Computed values

## Ta-Cu compound TaCu3 in P4/mmm, in the FeCu3 lattice
PET-OMat-S (machine-learned potential) results
remark: doubtful
ω_max(Γ) of the simulation cell: 229.6 cm⁻¹

## Rh-Ni compound Rh4Ni in C2/m
r2SCAN results
remark: doubtful
ω_max(Γ) of the simulation cell: 259.4 cm⁻¹

## CsPbBr2Cl in Cmc2_1
HSE06 results
ω_max(Γ) of the simulation cell: 154.4 cm⁻¹
mixing enthalpy with respect to Cmcm CsPbBr3 and Cmcm CsPbCl3: 6.202 meV atom⁻¹

## Mg-Pd-Au-Al compound Mg4PdAu3Al2 in C2
PBEsol results
remark: doubtful: the k-mesh, or the interpolation on it, may be too coarse
ω_max(Γ) of the simulation cell: 367.9 cm⁻¹

## HgTiO3 in R-3
HSE06 results
ω_max(Γ) of the simulation cell: 681.6 cm⁻¹

## zinc-blende magnesium sulfide
PBEsol results
ω_max(Γ) of the simulation cell: 342.5 cm⁻¹

## Au2Ga2TeSe3 in C2
PBEsol results
ω_max(Γ) of the simulation cell: 232.3 cm⁻¹

## Pb6S2Te3Se in Cm
r2SCAN results
ω_max(Γ) of the simulation cell: 186.5 cm⁻¹
mixing enthalpy with respect to P-3m1 Pb3STe2 and P-3m1 Pb3SSe2: 5.513 meV atom⁻¹

## ordered Sr0.5Ca0.5O in P-4m2
r2SCAN+D4 results
ω_max(Γ) of the simulation cell: 445.0 cm⁻¹
mixing enthalpy with respect to F-43m CaO and F-43m SrO: 13.78 meV atom⁻¹

## Sn2TeSe4S2 in C2
LDA results
ω_max(Γ) of the simulation cell: 285.1 cm⁻¹

## LaYLuF3Br6 in Cm
r2SCAN+D3(BJ) results
ω_max(Γ) of the simulation cell: 499.9 cm⁻¹
mixing enthalpy with respect to C2/m YLu2F3Br6 and C2/m La2YF3Br6: 1.429 meV atom⁻¹

## K2WO2F4 in C2/m
r2SCAN+D3(BJ)-ATM results
ω_max(Γ) of the simulation cell: 876.5 cm⁻¹

## indium aluminum gallium oxide InAl2GaO6 in Cm
HSE06 results
ω_max(Γ) of the simulation cell: 781.2 cm⁻¹
mixing enthalpy with respect to Cm InAl3O6 and Cm InGa3O6: 8.391 meV atom⁻¹

## Rb2NaTiOF5 in I4mm
r2SCAN results
ω_max(Γ) of the simulation cell: 878.2 cm⁻¹

## Ba2SeS in P4/mmm
revPBE0 results
ω_max(Γ) of the simulation cell: 174.6 cm⁻¹

## potassium lithium copper selenide KLiCu2Se2 in C2/m
HSE06 results
ω_max(Γ) of the simulation cell: 312.2 cm⁻¹